Computed values

[r2SCAN] Ti3Ni3Rh in P6_3/m: bare plasma frequency ω_pl = 2.44 eV, root-mean-square Fermi velocity = 2.02 ×10⁵ m/s, λ × ρ_0 = 19.1 ×10⁻¹⁶ Ω m², minimum plasma frequency = 2.08 eV, highest plasma frequency ω_p in any direction = 3.03 eV, ρλ product along the best axis = 11.8 ×10⁻¹⁶ Ω m²